crystal, space group, method, result
Bi₇O₄(PO₄)₄, P1̄, r2SCAN, modulus of rigidity 40.3 GPa; Young's modulus 102 GPa; Poisson's coefficient ν 0.27; theoretical density 7.41 g cm⁻³; B 71.1 GPa; Ranganathan–Ostoja-Starzewski anisotropy index 0.56
Y₆CAs₂, P2₁/c, r2SCAN, shortest Y–C bond length 2.46 Å; shortest Y–As bond length 2.90 Å
MgGa₂Br₈, C2/m, r2SCAN+rVV10, Ga quadrupolar coupling constant C_Q (absolute value) 16.3 MHz; Ga NQR frequency ν_NQR (highest line) 8.67 MHz
CaYNi₈C₂, P6/mmm, r2SCAN, volume-normalized absorption cross section of a small nanosphere in water (400–700 nm) 16 μm²/μm³; volume-normalized absorption cross section of a small nanosphere in water (700–1350 nm) 5.5 μm²/μm³
V₂Pt₉Zn, P4/mmm, r2SCAN, bulk resistivity times mean free path along the axis where the product is largest 23.6 ×10⁻¹⁶ Ω m²
FrRbCu₂Te₂, Cm, r2SCAN+rVV10, Rb 4p orbital occupancy per atom 6.0; mean energy of the filled rubidium 4p states measured from the valence band edge -12.87 eV; Cu 3d orbital occupancy per atom 9.8; mean energy of the filled copper 3d states measured from the valence band edge -2.92 eV; Te 5s orbital occupancy per atom 1.8; mean energy of the filled tellurium 5s states measured from the valence band edge -11.78 eV
La5Sn3N, C2/m, r2SCAN, total DOS at the Fermi energy calculated with SOC 0.28 per eV per atom
Sc4GaN2S, P-6m2, r2SCAN, ΔH_f -1.72 eV per atom
Tl2HgVCl6, I4/m, r2SCAN+U+rVV10, magnitude of m_s(V) with SOC 2.46 μB; total spin magnetic moment with spin-orbit coupling 3.00 μB per formula unit
Mg₃NiPt₂In₃, P6̄2m, r2SCAN, ⟨V_Bader⟩(Mg) 6.0 Å³; ⟨V_Bader⟩(Ni) 18.0 Å³; ⟨V_Bader⟩(Pt) 30.3 Å³; ⟨V_Bader⟩(In) 21.7 Å³
HfRhGa4, Cmcm, r2SCAN, "lightness (L*) 81; CIELAB a* (+ red, − green) -1; CIE b* 3; metric chroma C*_ab 3"
FrBi₂Cl₇, Cmmm, r2SCAN shifted to the HSE06 gap + spin-orbit coupling, calculated absorption onset relative to the band gap 0.09 eV; optical absorption edge at 10 μm⁻¹ (direct transitions only) 2.30 eV; direct optical absorption coefficient α at λ = 589 nm 2.0 per μm; theoretical maximum power conversion efficiency of a 0.5 μm thick solar cell from direct absorption 19.6 %
Rb₃Hg₂F₉, P3̄m1, r2SCAN, V/N 18.4 Å^3/atom
HfFe₆Al₆, Immm, r2SCAN, ⟨V_Bader⟩(Hf) 14.9 Å³; ⟨V_Bader⟩(Fe) 17.1 Å³; ⟨V_Bader⟩(Al) 9.9 Å³
HfCr₄Al, F4̄3m, r2SCAN, Cr quadrupolar coupling constant C_Q (absolute value) 11.9 MHz; Cr NQR frequency ν_NQR (highest line) 6.49 MHz; V_zz(Al) -0.42 ×10²¹ V/m²; EFG asymmetry parameter η at the Al site 0.53; Al quadrupolar coupling constant C_Q (absolute value) 1.49 MHz; Al NQR frequency ν_NQR (highest line) 0.427 MHz
KAm₂F₈, C2/m, r2SCAN, total DOS at the Fermi energy calculated with SOC 0.79 per eV per atom